Calculated properties

CrMg2H8 in I-42m by DFT (r2SCAN) => net spin moment 0.00 μ_B/atom
Co3Ni3C in P-31m by DFT (r2SCAN) (remark: the magnetic order is undecided) => net spin moment 0.00 μ_B/atom
Mo2SnO7 in P2_1/c by r²SCAN+rVV10 => net spin moment 0.01 μ_B/atom
Ge2TeO6 in P-31m by DFT (r2SCAN) => net spin moment 0.00 μ_B/atom
RuSbS in P21/c by r²SCAN+rVV10 => net spin moment 0.00 μ_B/atom
MgTi3O4 in Fm-3m by r²SCAN+U => net spin moment 0.00 μ_B/atom
ZnO in Pa-3 by DFT (r2SCAN) => net spin moment 0.00 μ_B/atom [experiment: ZnO (P63mc): saturation moment per atom = 0.0045 μB (298 K, defect-induced magnetism, 480 nm thick film, maximum versus thickness; bulk is diamagnetic, SQUID magnetometry)]
Y12Fe5Pb in Immm by DFT-LDA (remark: the magnetic order is undecided) => net spin moment 0.07 μ_B/atom
ordered Ba0.5Sr0.5Hf0.5Ti0.5O3 in F-43m by DFT (r2SCAN) => net spin moment 0.00 μ_B/atom
Ni5GeO4(BO3)2 in Pnma by r²SCAN+U => net spin moment 0.00 μ_B/atom
Al2FeHf6 in P-62m by DFT (r2SCAN) => net spin moment 0.00 μ_B/atom
MoY2O7 in P2_12_12 by r²SCAN+rVV10 => net spin moment 0.00 μ_B/atom
ordered In0.5Al0.5Bi in P-4m2 by r²SCAN+rVV10 => net spin moment 0.00 μ_B/atom
ReV2O7 in Pa-3 by hybrid DFT (HSE06) => net spin moment 0.00 μ_B/atom
Pt4Ge5 in P-4c2 by DFT (r2SCAN) => net spin moment 0.00 μ_B/atom
Rh4CoNa2B4 in Fmmm by DFT (r2SCAN) => net spin moment 0.00 μ_B/atom
Cu4O5 in C2/c by r²SCAN+U => net spin moment 0.00 μ_B/atom
WMn2ZnO6 in R3 by r²SCAN+U+rVV10 => net spin moment 0.00 μ_B/atom
Rh3TaSi in Pnma by DFT (r2SCAN) => net spin moment 0.00 μ_B/atom
BiLaSbO6 in P2/c by r²SCAN+rVV10 => net spin moment 0.00 μ_B/atom
Hf2CuSi3 in Pnma by DFT (r2SCAN) => net spin moment 0.00 μ_B/atom
TcLaNa13KSi4O20 in P1 by DFT (r2SCAN) => net spin moment 0.00 μ_B/atom
Pb5NiHo in Pm by DFT (r2SCAN) (remark: 4f moments left out; the magnetic order is undecided) => net spin moment 0.00 μ_B/atom
InScSe3 in F222 by r²SCAN+rVV10 => net spin moment 0.00 μ_B/atom